First-principles data

CCSD(T)//ωB97X-D3(BJ) gives gas-phase RuH(CO)2 fragmentation yielding RuH(CO) and CO (remark: not checked against measurements) a dissociation energy at 0 K of 1.57 eV. r²SCAN-D4//ωB97X-D3(BJ) predicts that the gas-phase dissociation ZrCpF → ZrCp + F (remark: not checked against measurements; a ground state's spin is unsure) has a dissociation energy at 0 K of 6.86 eV. r²SCAN-D4//ωB97X-D3(BJ) predicts that the dissociation of IrF2(NH2) into IrF(NH2) and F in the gas phase (remark: not checked against measurements; a ground state's spin is unsure) has a dissociation energy at 0 K of 3.91 eV. B2GP-PLYP-D3(BJ)//ωB97X-D3(BJ) predicts that gas-phase TiF3(OH) fragmentation yielding TiF3 and OH (remark: not checked against measurements) has a dissociation energy at 0 K of 4.60 eV. CCSD(T)//ωB97X-D3(BJ) predicts that the dissociation of CHCl2Br into CCl2Br and H in the gas phase (remark: not checked against measurements) has a dissociation energy at 0 K of 3.97 eV. PBE0-D3(BJ)//ωB97X-D3(BJ) gives the gas-phase dissociation SnMeF3 → SnMeF2 + F (remark: not checked against measurements) a dissociation energy at 0 K of 4.71 eV. B2GP-PLYP-D3(BJ)//ωB97X-D3(BJ) predicts that the gas-phase dissociation ZrClBr2 → ZrBr2 + Cl (remark: not checked against measurements) has a dissociation energy at 0 K of 5.26 eV. r²SCAN-D4//ωB97X-D3(BJ) predicts that the gas-phase dissociation PtHMe3 → PtHMe2 + CH3 (remark: not checked against measurements) has a dissociation energy at 0 K of 1.67 eV. CCSD(T)//ωB97X-D3(BJ) gives the gas-phase dissociation SiHMe(OEt) → SiMe(OEt) + H (remark: not checked against measurements) a dissociation energy at 0 K of 2.24 eV. CCSD(T)//ωB97X-D3(BJ) predicts that the gas-phase dissociation MoCl2(NCMe) → MoCl(NCMe) + Cl (NCMe: acetonitrile) (remark: not checked against measurements; some of this molecule's thresholds have a large triples correction; a ground state's spin is unsure) has a dissociation energy at 0 K of 4.22 eV. ωB97M-V//ωB97X-D3(BJ) predicts that the gas-phase dissociation Rh(CO)(CNMe) → Rh(CNMe) + CO (CNMe: methyl isocyanide) (remark: not checked against measurements) has a dissociation energy at 0 K of 1.69 eV. ωB97M-V//ωB97X-D3(BJ) predicts that the gas-phase dissociation ReS3 → ReS2 + S (remark: not checked against measurements) has a dissociation energy at 0 K of 4.77 eV. PBE0-D3(BJ)//ωB97X-D3(BJ) predicts that the gas-phase dissociation SH(OEt) → S(OEt) + H (remark: not checked against measurements) has a dissociation energy at 0 K of 3.14 eV. r²SCAN-D4//ωB97X-D3(BJ) predicts that gas-phase InH2(OH2) fragmentation yielding InH2 and H2O (remark: not checked against measurements) has a dissociation energy at 0 K of 0.39 eV. B2GP-PLYP-D3(BJ)//ωB97X-D3(BJ) gives gas-phase WO(NH2) fragmentation yielding WO and NH2 (remark: not checked against measurements; a ground state's spin is unsure) a dissociation energy at 0 K of 3.87 eV. r²SCAN-D4//ωB97X-D3(BJ) gives the gas-phase dissociation Al(tBu)2 → Al(tBu) + tBu (remark: not checked against measurements) a dissociation energy at 0 K of 1.38 eV.